According to r2SCAN meta-GGA, InRhAu$_2$ [P4/mmm] has a V$_{zz}$ at the Au nucleus of 14.9 ×10²¹ V/m², an EFG asymmetry parameter η at the Au site of 0.91, a magnitude of e²qQ/h at the Au site of 197 MHz and a highest-frequency Au NQR line of 111 MHz.
According to r2SCAN meta-GGA, AcAu3Sc4O12 [Im-3] has a V$_{zz}$ at the Au nucleus of 7.54 ×10²¹ V/m², an EFG asymmetry parameter η at the Au site of 0.67, a magnitude of e²qQ/h at the Au site of 99.7 MHz and a highest-frequency Au NQR line of 53.4 MHz.
According to r2SCAN meta-GGA, Hg [Cmmm] has a V$_{zz}$ at the Hg nucleus of -7.41 ×10²¹ V/m², an EFG asymmetry parameter η at the Hg site of 0.10, a magnitude of e²qQ/h at the Hg site of 69.3 MHz and a highest-frequency Hg NQR line of 34.7 MHz.
According to r2SCAN meta-GGA, IrLiNa$_2$H$_6$ [P-3m1] has a V$_{zz}$ at the Ir nucleus of 2.13 ×10²¹ V/m², an EFG asymmetry parameter η at the Ir site of 0.00, a magnitude of e²qQ/h at the Ir site of 41.9 MHz and a highest-frequency Ir NQR line of 21.0 MHz.